formula & space group & theory & total magnetic moment per atom [μ_B/atom] \\
\hline
PdNi$_{2}$Al & #123 & AM05 & 0.16 \\